{"compound": "CaIr2Zn2B", "space_group": "P4/mmm", "method": "r2SCAN", "formation energy per atom [eV/atom]": -0.5}
{"compound": "MgRhZn2", "space_group": "No. 139", "method": "r2SCAN", "imaginary part of the interband dielectric function at 3 eV": 13, "imaginary part of the interband dielectric function at 5 eV": 8.2}
{"compound": "Sr5GaGe2", "space_group": "No. 140", "method": "r2SCAN", "mean net atomic charge of Sr from Bader analysis [e]": 1.23, "mean net atomic charge of Ga from Bader analysis [e]": -2.38, "mean net atomic charge of Ge from Bader analysis [e]": -1.88}
{"compound": "SrSm2Al2O7", "space_group": "I4/mmm", "method": "r2SCAN", "electron effective mass m* [m₀]": 0.61}